Computed values

With G0W0 from r2SCAN, we obtain for Pd₂InSe₃ (P3̄m1, #164) a lifetime of electrons at 2 eV by G0W0 of 7.3 fs, an inelastic mean free path of electrons at 2 eV by G0W0 of 2.25 nm, an inelastic mean free path of electrons at 5 eV by G0W0 of 0.9 nm, a lifetime of holes at 2 eV by G0W0 of 8.7 fs and an inelastic mean free path of holes at 2 eV by G0W0 of 2.1 nm.

Calculations on Hf₃Ge₂ (P4/mbm, #127) with G0W0 from r2SCAN yield a lifetime of electrons at 2 eV by G0W0 of 8.0 fs, an inelastic mean free path of electrons at 2 eV by G0W0 of 3.5 nm, an inelastic mean free path of electrons at 5 eV by G0W0 of 0.6 nm, a lifetime of holes at 2 eV by G0W0 of 5.1 fs and an inelastic mean free path of holes at 2 eV by G0W0 of 1.5 nm.

Calculations on Ti₃Re (Fm3̄m, #225) with G0W0 from r2SCAN yield a lifetime of electrons at 2 eV by G0W0 of 6.03 fs, an inelastic mean free path of electrons at 2 eV by G0W0 of 2.8 nm, an inelastic mean free path of electrons at 5 eV by G0W0 of 0.6 nm, a lifetime of holes at 2 eV by G0W0 of 4.0 fs and an inelastic mean free path of holes at 2 eV by G0W0 of 1.0 nm.

Calculations on Ba₂IrAu (P2₁/m, #11) with G0W0 from r2SCAN yield a lifetime of electrons at 2 eV by G0W0 of 3.3 fs, an inelastic mean free path of electrons at 2 eV by G0W0 of 0.9 nm, an inelastic mean free path of electrons at 5 eV by G0W0 of 0.4 nm, a lifetime of holes at 2 eV by G0W0 of 5.0 fs and an inelastic mean free path of holes at 2 eV by G0W0 of 1.0 nm.